Simulation summary

At the HSE06 level, the (001) face of Ba₅CrN₅ (space group C2/m, #12) (Ba termination above N, from the bulk band edges) shows an ionization potential (IP) of 2.65 eV. According to r2SCAN, the (0001) face of AlB2-type U₂Ti (half a layer of Ti termination above 2 U) has a surface energy σ of 2.32 J/m2. According to r²SCAN with HSE06 band edges, C on O's site in Cd2P6O17 (space group P21/c) (site 2a at 0 0 0) (remark: By its imaginary polar vibration the perfect crystal would distort at 0 K, and these numbers are for the undistorted form) has a (2+/+) level relative to the valence band maximum of 1.36 eV, a (2+/+) level's depth below the conduction band minimum of 5.08 eV, a (+/0) level relative to the valence band maximum of 1.93 eV, a (+/0) level's depth below the conduction band minimum of 4.51 eV, a (0/−) level relative to the valence band maximum of 3.57 eV and a (0/−) level's depth below the conduction band minimum of 2.87 eV. At the r2SCAN level, the (0001) face of Ti₃Ru₄Zn (space group R3̄m, #166) (Zn termination above Ru and, on the other side, Ru termination above Ti) shows an average surface formation energy of 2.52 J/m2 and a mean surface stress (f_xx + f_yy)/2 (tension positive) of 2.0 N/m.